Calculated properties

With HSE06 with spin–orbit coupling, we obtain for conduction electrons in weberite-type La<sub>3</sub>TaO<sub>7</sub> a S (300 K, doping 1e+18 cm⁻³) of -687 uV/K, a S (300 K, doping 1e+19 cm⁻³) of -489 uV/K, a S (300 K, doping 1e+20 cm⁻³) of -290 uV/K and a S (300 K, doping 1e+21 cm⁻³) of -95 uV/K.
Calculations on hole carriers in AlVO<sub>4</sub> (space group C222<sub>1</sub>) with r2SCAN with spin–orbit coupling yield a S (300 K, doping 1e+18 cm⁻³) of 771 uV/K, a S (300 K, doping 1e+19 cm⁻³) of 572 uV/K, a S (300 K, doping 1e+20 cm⁻³) of 374 uV/K and a S (300 K, doping 1e+21 cm⁻³) of 177 uV/K.
Calculations on electrons in Sr2AuP (space group P21/m) with r2SCAN with spin–orbit coupling (remark: The undoped crystal's own electrons and holes change the coefficient by 10 μV/K or more up to 10¹⁸ per cm³ at 900 K, and the second set's often at heavier doping and lower temperature too. Those values hang on the gap, and on giving electrons and holes the same relaxation time. r2SCAN usually makes a gap too narrow. HSE06 gives these bands a gap of 1.18 eV) yield a S (300 K, doping 1e+18 cm⁻³) of -475 uV/K, a S (300 K, doping 1e+19 cm⁻³) of -279 uV/K, a S (300 K, doping 1e+20 cm⁻³) of -101 uV/K and a S (300 K, doping 1e+21 cm⁻³) of -41 uV/K.
With HSE06 with spin–orbit coupling, we obtain for conduction electrons in InGeS<sub>3</sub> (space group C2/m) a S (300 K, doping 1e+18 cm⁻³) of -436 uV/K, a S (300 K, doping 1e+19 cm⁻³) of -245 uV/K, a S (300 K, doping 1e+20 cm⁻³) of -102 uV/K and a S (300 K, doping 1e+21 cm⁻³) of -17 uV/K.